DFT results

At the r²SCAN+rVV10 level, CH3F adsorbate on a hydroxylated α-Al2O3(0001) surface with a bridging OH coverage of 15.3 per nm² (coverage 0.73 per nm², intact) shows a deformation energy of the surface of 0.02 eV, a deformation energy of the adsorbate of 0.00 eV, an interaction energy of the deformed adsorbate and surface of -0.36 eV, a nonlocal dispersion term of the adsorption energy of -0.12 eV, a zero-point energy change on adsorption of 0.03 eV and a highest harmonic wavenumber of the adsorbate of 3137 cm-1.
At the r²SCAN+rVV10 level, CH4/Pt(111), clean surface (coverage 0.94 per nm², intact) shows a deformation energy of the surface of 0.00 eV, a deformation energy of the adsorbate of 0.00 eV, an interaction energy of the deformed adsorbate and surface of -0.21 eV, a nonlocal dispersion term of the adsorption energy of -0.14 eV, a zero-point energy change on adsorption of 0.01 eV and a highest harmonic wavenumber of the adsorbate of 3129 cm-1.
According to r²SCAN+rVV10, AlMe3-adsorbed Ge(111) slab with one Cl atom on each top Ge atom (coverage 0.80 per nm², intact) has a deformation energy of the surface of 0.00 eV, a deformation energy of the adsorbate of 0.01 eV, an interaction energy of the deformed adsorbate and surface of -0.38 eV and a nonlocal dispersion term of the adsorption energy of -0.24 eV.
At the r²SCAN+rVV10 level, Si(OEt)4 adsorbed on TiN(111), with a full layer of NH in the places of the next N (coverage 0.68 per nm², intact) (remark: an idealized termination) shows a deformation energy of the surface of 0.04 eV, a deformation energy of the adsorbate of 0.04 eV, an interaction energy of the deformed adsorbate and surface of -0.93 eV and a nonlocal dispersion term of the adsorption energy of -0.64 eV.
According to r²SCAN+rVV10, ZnCl2 adsorption on clean Ia-3 In2O3(111) (coverage 0.56 per nm², intact) has a deformation energy of the surface of 0.48 eV, a deformation energy of the adsorbate of 1.40 eV, an interaction energy of the deformed adsorbate and surface of -4.23 eV, a nonlocal dispersion term of the adsorption energy of -0.30 eV, a zero-point energy change on adsorption of 0.01 eV and a highest harmonic wavenumber of the adsorbate of 635 cm-1.
At the r²SCAN+rVV10 level, AlH3(NEtMe2) adsorbed on bare Cu(111) (coverage 1.14 per nm², intact) (remark: at best metastable, as a reacted form is lower in r2SCAN+rVV10) shows a deformation energy of the surface of 0.07 eV, a deformation energy of the adsorbate of 0.58 eV, an interaction energy of the deformed adsorbate and surface of -2.64 eV and a nonlocal dispersion term of the adsorption energy of -0.54 eV.
According to r²SCAN+rVV10, clean NiO(100) with adsorbed SiCl4 (coverage 0.73 per nm², intact) (remark: no Hubbard U) has a deformation energy of the surface of 0.91 eV, a deformation energy of the adsorbate of 3.62 eV, an interaction energy of the deformed adsorbate and surface of -6.40 eV, a nonlocal dispersion term of the adsorption energy of -0.60 eV, a zero-point energy change on adsorption of 0.03 eV and a highest harmonic wavenumber of the adsorbate of 825 cm-1.
At the r²SCAN+rVV10 level, Hf(NEtMe)4 adsorbed on α-cristobalite SiO2(101) with 2.4 OSiMe3 and 2.4 OH per nm² (coverage 0.61 per nm², intact) (remark: one of several forms of this termination) shows a deformation energy of the surface of 0.08 eV, a deformation energy of the adsorbate of 0.06 eV, an interaction energy of the deformed adsorbate and surface of -0.85 eV and a nonlocal dispersion term of the adsorption energy of -0.71 eV.
At the r²SCAN+rVV10 level, EtI adsorbed on bare Cu2O(111) (coverage 0.81 per nm², intact) shows a deformation energy of the surface of 0.26 eV, a deformation energy of the adsorbate of 0.01 eV, an interaction energy of the deformed adsorbate and surface of -1.59 eV and a nonlocal dispersion term of the adsorption energy of -0.35 eV.
At the r²SCAN+rVV10 level, HfBr4/W(110), clean surface (coverage 0.88 per nm², intact) (remark: at best metastable, as a reacted form is lower in r2SCAN+rVV10) shows a deformation energy of the surface of 0.51 eV, a deformation energy of the adsorbate of 2.99 eV, an interaction energy of the deformed adsorbate and surface of -7.14 eV, a nonlocal dispersion term of the adsorption energy of -0.97 eV, a zero-point energy change on adsorption of 0.01 eV and a highest harmonic wavenumber of the adsorbate of 232 cm-1.
At the r²SCAN+rVV10 level, clean RuAl(110) with adsorbed TiI4 (coverage 1.00 per nm², intact) (remark: partly dissociated, with a bond stretched by over 18%; at best metastable, as a reacted form is lower in r2SCAN+rVV10) shows a deformation energy of the surface of 1.19 eV, a deformation energy of the adsorbate of 3.58 eV, an interaction energy of the deformed adsorbate and surface of -9.89 eV, a nonlocal dispersion term of the adsorption energy of -1.05 eV, a zero-point energy change on adsorption of 0.01 eV and a highest harmonic wavenumber of the adsorbate of 232 cm-1.
At the r²SCAN+rVV10 level, acetic acid adsorbed on bare Ni(111) (coverage 1.20 per nm², intact) shows a deformation energy of the surface of 0.09 eV, a deformation energy of the adsorbate of 0.11 eV, an interaction energy of the deformed adsorbate and surface of -1.11 eV and a nonlocal dispersion term of the adsorption energy of -0.27 eV.
According to r²SCAN+rVV10, the ClF3 + bare rutile TiO2(110) system (coverage 0.87 per nm², intact) (remark: at best metastable, as a reacted form is lower in r2SCAN+rVV10) has a deformation energy of the surface of 0.30 eV, a deformation energy of the adsorbate of 0.30 eV, an interaction energy of the deformed adsorbate and surface of -1.53 eV, a nonlocal dispersion term of the adsorption energy of -0.29 eV, a zero-point energy change on adsorption of 0.03 eV and a highest harmonic wavenumber of the adsorbate of 685 cm-1.
According to r²SCAN+rVV10, HNMe2 adsorbed on bare cubic TaN(100), distorted (coverage 0.65 per nm², intact) (remark: the thin slab distorts; the surface is metastable, as it has a lower form) has a deformation energy of the surface of 0.12 eV, a deformation energy of the adsorbate of 0.03 eV, an interaction energy of the deformed adsorbate and surface of -1.75 eV and a nonlocal dispersion term of the adsorption energy of -0.37 eV.
According to r²SCAN+rVV10, EtOH adsorbed on fluorinated wurtzite ZnO(10-10), with 11.9 F per nm² (coverage 0.75 per nm², intact) (remark: the surface is metastable, as it has a lower form) has a deformation energy of the surface of 0.54 eV, a deformation energy of the adsorbate of 0.08 eV, an interaction energy of the deformed adsorbate and surface of -1.75 eV and a nonlocal dispersion term of the adsorption energy of -0.25 eV.
According to r²SCAN+rVV10, B2H6 adsorbed on the clean m-HfO2(-111) surface (coverage 0.76 per nm², intact) (remark: at best metastable, as a reacted form is lower in r2SCAN+rVV10) has a deformation energy of the surface of 0.05 eV, a deformation energy of the adsorbate of 0.03 eV, an interaction energy of the deformed adsorbate and surface of -0.69 eV and a nonlocal dispersion term of the adsorption energy of -0.25 eV.
According to r²SCAN+rVV10, aniline adsorbed on a free monolayer of MoS2, with one top S in 16 missing (coverage 0.72 per nm², intact) has a deformation energy of the surface of 0.00 eV, a deformation energy of the adsorbate of 0.00 eV, an interaction energy of the deformed adsorbate and surface of -0.64 eV and a nonlocal dispersion term of the adsorption energy of -0.40 eV.
According to r²SCAN+rVV10, SiH2I2 adsorbed on Ir(111)-(2×2)-O with 0.25 ML O in fcc hollows (coverage 0.98 per nm², intact) (remark: at best metastable, as a reacted form is lower in r2SCAN+rVV10) has a deformation energy of the surface of 0.32 eV, a deformation energy of the adsorbate of 1.41 eV, an interaction energy of the deformed adsorbate and surface of -3.12 eV, a nonlocal dispersion term of the adsorption energy of -0.55 eV, a zero-point energy change on adsorption of 0.02 eV and a highest harmonic wavenumber of the adsorbate of 2239 cm-1.
According to r²SCAN+rVV10, TiBr4/Mo(110), clean surface (coverage 0.89 per nm², intact) (remark: partly dissociated, with a bond stretched by over 18%; at best metastable, as a reacted form is lower in r2SCAN+rVV10) has a deformation energy of the surface of 0.34 eV, a deformation energy of the adsorbate of 4.64 eV, an interaction energy of the deformed adsorbate and surface of -9.77 eV, a nonlocal dispersion term of the adsorption energy of -0.94 eV, a zero-point energy change on adsorption of 0.00 eV and a highest harmonic wavenumber of the adsorbate of 287 cm-1.
According to r²SCAN+rVV10, AlMe2Cl adsorbed on β-Si3N4(0001) with 6.0 OH and 6.0 NH per nm² (coverage 0.67 per nm², intact) (remark: the surface is metastable, as it has a lower form; a bond of the surface opens) has a deformation energy of the surface of 1.32 eV, a deformation energy of the adsorbate of 0.61 eV, an interaction energy of the deformed adsorbate and surface of -3.53 eV and a nonlocal dispersion term of the adsorption energy of -0.33 eV.
According to r²SCAN+rVV10, HF on hydroxyl-covered monoclinic ZrO2 (-111) with μ1-OH, bridging OH and H2O densities of 2.3, 2.3 and 2.3 nm⁻², respectively (coverage 0.75 per nm², intact) (remark: at best metastable, as a reacted form is lower in r2SCAN+rVV10) has a deformation energy of the surface of 0.17 eV, a deformation energy of the adsorbate of 0.16 eV, an interaction energy of the deformed adsorbate and surface of -1.16 eV, a nonlocal dispersion term of the adsorption energy of -0.07 eV, a zero-point energy change on adsorption of 0.07 eV and a highest harmonic wavenumber of the adsorbate of 2565 cm-1.
According to r²SCAN+rVV10, SiH2Cl2 adsorbed on Ru(0001), with a quarter layer of O in hcp hollows (2×2) (coverage 0.99 per nm², intact) (remark: at best metastable, as a reacted form is lower in r2SCAN+rVV10) has a deformation energy of the surface of 0.03 eV, a deformation energy of the adsorbate of 0.06 eV, an interaction energy of the deformed adsorbate and surface of -0.92 eV, a nonlocal dispersion term of the adsorption energy of -0.38 eV, a zero-point energy change on adsorption of 0.01 eV and a highest harmonic wavenumber of the adsorbate of 2308 cm-1.
At the r²SCAN+rVV10 level, RuCp2 adsorbed on hydroxylated bixbyite Y2O3(111), with 3.1 bridging OH per nm² (coverage 0.52 per nm², intact) shows a deformation energy of the surface of 0.05 eV, a deformation energy of the adsorbate of 0.02 eV, an interaction energy of the deformed adsorbate and surface of -1.01 eV and a nonlocal dispersion term of the adsorption energy of -0.54 eV.
According to r²SCAN+rVV10, SiH3(NMe2) adsorbed on a free monolayer of h-BN (coverage 0.74 per nm², intact) has a deformation energy of the surface of 0.01 eV, a deformation energy of the adsorbate of 0.00 eV, an interaction energy of the deformed adsorbate and surface of -0.45 eV and a nonlocal dispersion term of the adsorption energy of -0.27 eV.
At the r²SCAN+rVV10 level, CO/hydroxylated β-Ga2O3(010) with terminal and bridging OH coverages of 5.8 and 5.8 nm⁻² respectively (coverage 0.73 per nm², intact) shows a deformation energy of the surface of 0.07 eV, a deformation energy of the adsorbate of 0.00 eV, an interaction energy of the deformed adsorbate and surface of -0.41 eV, a nonlocal dispersion term of the adsorption energy of -0.16 eV, a zero-point energy change on adsorption of 0.05 eV and a highest harmonic wavenumber of the adsorbate of 2200 cm-1.
According to r²SCAN+rVV10, the InMe3/Ti(0001) adsorption system with no coadsorbates (coverage 0.84 per nm², intact) (remark: partly dissociated, with a bond stretched by over 18%; may include a change of the slab's magnetic state; the slab's magnetism is unchecked; the slab's magnetism is probably much exaggerated; at best metastable, as a reacted form is lower in r2SCAN+rVV10) has a deformation energy of the surface of 1.24 eV, a deformation energy of the adsorbate of 3.27 eV, an interaction energy of the deformed adsorbate and surface of -6.89 eV and a nonlocal dispersion term of the adsorption energy of -0.47 eV.
At the r²SCAN+rVV10 level, trimethyl(pyrrolidino)silane adsorbed on Si(100)-(2×1), with one Cl on each dimer atom (coverage 0.85 per nm², intact) shows a deformation energy of the surface of 0.00 eV, a deformation energy of the adsorbate of 0.01 eV, an interaction energy of the deformed adsorbate and surface of -0.53 eV and a nonlocal dispersion term of the adsorption energy of -0.37 eV.
At the r²SCAN+rVV10 level, HF adsorption on GaN(0001) with Cl coverage of three quarters relative to the top Ga atoms (coverage 0.95 per nm², intact) (remark: distant slab atoms move, so it may depend on the cell's size; the slab has an unscreened polarization field) shows a deformation energy of the surface of 0.65 eV, a deformation energy of the adsorbate of 0.29 eV, an interaction energy of the deformed adsorbate and surface of -1.47 eV, a nonlocal dispersion term of the adsorption energy of -0.10 eV, a zero-point energy change on adsorption of 0.04 eV and a highest harmonic wavenumber of the adsorbate of 2120 cm-1.
At the r²SCAN+rVV10 level, MeSO3H adsorbed on 4H-SiC(0001), with one OH on each top Si atom (coverage 1.02 per nm², intact) (remark: an idealized termination) shows a deformation energy of the surface of 0.19 eV, a deformation energy of the adsorbate of 0.08 eV, an interaction energy of the deformed adsorbate and surface of -1.07 eV and a nonlocal dispersion term of the adsorption energy of -0.26 eV.
According to r²SCAN+rVV10, Hf(OMe)4 adsorbed on bare β-Mo2N(001) (coverage 0.69 per nm², intact) (remark: the surface is metastable, as it has a lower form) has a deformation energy of the surface of 0.51 eV, a deformation energy of the adsorbate of 2.96 eV, an interaction energy of the deformed adsorbate and surface of -7.76 eV and a nonlocal dispersion term of the adsorption energy of -1.08 eV.
At the r²SCAN+rVV10 level, pyrrole adsorbed on bare CoSi2(111), ending in a Si-Co-Si trilayer (coverage 0.91 per nm², intact) shows a deformation energy of the surface of 0.06 eV, a deformation energy of the adsorbate of 0.41 eV, an interaction energy of the deformed adsorbate and surface of -1.40 eV and a nonlocal dispersion term of the adsorption energy of -0.37 eV.
At the r²SCAN+rVV10 level, HCl/SrO-terminated tetragonal SrTiO3(001) (clean) (coverage 0.83 per nm², intact) (remark: the real surface's reconstruction is left out; at best metastable, as a reacted form is lower in r2SCAN+rVV10) shows a deformation energy of the surface of 0.01 eV, a deformation energy of the adsorbate of 0.00 eV, an interaction energy of the deformed adsorbate and surface of -0.32 eV, a nonlocal dispersion term of the adsorption energy of -0.11 eV, a zero-point energy change on adsorption of 0.05 eV and a highest harmonic wavenumber of the adsorbate of 2834 cm-1.